DFT results

| Formula | System | Functional | Remark | Result |
|---|---|---|---|---|
| the aqueous half-reaction [Cu(H2O)6]³⁺ + e⁻ ⇌ [Cu(H2O)6]²⁺ | - | PBE0-D3(BJ)/SMD//B3LYP-D4 with 12 explicit outer waters | the method's mean absolute error on like measurements is 0.19 V; a species often fell apart among outer waters | standard reduction potential vs SHE 2.57 V |
| polar orthorhombic (Pca21) ZrO2 with Cd on 3.12% of the cation sites and compensating vacancies on 1.56% of the O sites | stress-free, one quasi-random Zr31CdO63 cell | DFT-HSE06 | not checked against measurements | Hill bulk modulus 204 GPa; Hill shear modulus 101 GPa |
| amorphous multicomponent oxide with In, Ga and Zn cations in a mole ratio of 2:1:3 | O atom (bonded to 2 In, 1 Ga and 1 Zn at 1.94 to 2.24 Å), defect-free, quenched sample 2 | HSE06 on r2SCAN geometries | such values missed their lab check; a learned potential made the glass | quadrupole coupling C_Q of ¹⁷O 2.76 MHz |
| a (101) superlattice of rutile TiO2 and SiO2 | 1 and 1 cation planes in turn, stress-free, space group P21, the ideal rutile cell's axes, single domain at 0 K and fixed strain | r2SCAN+rVV10 with PBEsol's Born charges and ε∞ | this method missed its lab check; the cell is polar, so this may be a frozen ferroelectric's response; undoped rutile TiO2 comes out much too soft | mean static permittivity 76.2; static permittivity normal to the layers 44.6; static permittivity along a 90.5; static permittivity along b 106; static permittivity along c 32.2 |
| gas-phase reaction Ti(NHEt)(NMe2)3 → TiH(NMe2)3 + HN=CHMe | - | ωB97M-V//PBE0-D3(BJ) | not checked against measurements | reaction enthalpy at 298 K 173.7 kJ/mol; Gibbs energy of reaction at 298 K and 1 bar 126 kJ/mol; Gibbs energy of reaction at 500 K and 1 bar 91 kJ/mol; Gibbs energy of reaction at 700 K and 1 bar 55 kJ/mol |
| gas-phase reaction SnMe3(NHtBu) → SnMe3(NH2) + Me2C=CH2 | - | ωB97M(2)//PBE0-D3(BJ) | not checked against measurements | activation enthalpy at 298 K (one step) 268.7 kJ/mol |
| Zn and V co-doped wurtzite AlN (8.33% and 4.17% of cation sites, respectively) | stress-free, one quasi-random Al42Zn4V2N48 cell | DFT (LDA) | - | longitudinal sound speed along c at open circuit 10.14 km/s |
| the gas-phase reaction HfCl4 + NH3 → HfCl3(NH2) + HCl | - | ωB97M-V//PBE0-D3(BJ) | not checked against measurements | reaction enthalpy at 298 K 73.3 kJ/mol; Gibbs energy of reaction at 298 K and 1 bar 65 kJ/mol; Gibbs energy of reaction at 500 K and 1 bar 59 kJ/mol; Gibbs energy of reaction at 700 K and 1 bar 52 kJ/mol |